Calculated properties

- ZnSi₂Bi₂ in #14: r2SCAN+rVV10 magnetic moment 0.00 μB/atom
- BaGeAs2 in I-42d: DFT-r2SCAN compression modulus 44 GPa
- Hf3Ta2InGaSi in P21/m, (100) surface: DFT-r2SCAN work function 4.76 eV
- Ga₂Ir₂Mn₄C in #123: DFT-r2SCAN formation enthalpy -0.29 eV atom⁻¹
- MnY₄N₅ in #129: DFT-r2SCAN mean atomic volume 14.4 Å^3/atom
- CrCs₁₈As₁₄O₄I₁₀ in #1: DFT-HSE06 calculated Eg (direct) 1.11 eV
- Al₄Mn₃WSi₄ in #129, double counting: fixed, bands: pbesol, kelvin: 600: PBEsol+DMFT at 600 K with a fixed double counting share of the density of states projected onto magnetic ions at the poorer gap edge in dynamical mean-field theory (0 if there is no gap or a wide band sets it) 0.00 %
- Be₂ZnSi₃N₆ in #8: DFT-r2SCAN theoretical density 3.86 g cm⁻³, cohesive energy per atom 5.52 eV atom⁻¹